compound & system & theory & remark & result \\
\hline
the gas-phase ligand exchange Ru(Me-amd)2(CO)2 + Al(CH3)3 → Ru(Me-amd)(CH3)(CO)2 + Al(Me-amd)(CH3)2 & Me-amd: N,N'-dimethylacetamidinate & r2SCAN-D4//ωB97X-D3(BJ) (ωB97X-V for some structures) & not checked against measurements & H(products) − H(reactants) at 298 K -69.4 kJ mol⁻¹ \\
gas-phase reaction CH3C(O)OH + cyclo[NHSiH2NHSiH2] → CH3C(O)OSiH2NHSiH2NH2 & second reactant: a molecular model of a silazane ring of two Si; surface modeled: silicon nitride & transition-state theory with Eckart tunneling on r2SCAN-D4//ωB97X-D3(BJ) & not checked against measurements; a structure keeps a stray imaginary mode; overstated, as the saddle lies below the reactants & log10 k$_{HPL}$ at 100 °C (k in cm³/molecule/s) -10.1; log10 k$_{HPL}$ at 200 °C (k in cm³/molecule/s) -11.0; log10 k$_{HPL}$ at 300 °C (k in cm³/molecule/s) -11.7; log10 k$_{HPL}$ at 400 °C (k in cm³/molecule/s) -12.1 \\